Computed values

| Crystal | Space group | Functional | K0 [GPa] |
|---|---|---|---|
| Cs5Cd4As2Te2Br3 | P4/mmm | r2SCAN | 19 |
| LiMnN | P4/mmm | r2SCAN | 78 |